At the SevenNet-0 (machine-learned potential) level, HfZrNb2O8 (I-4) shows a volume of 11.4 Å³ per atom.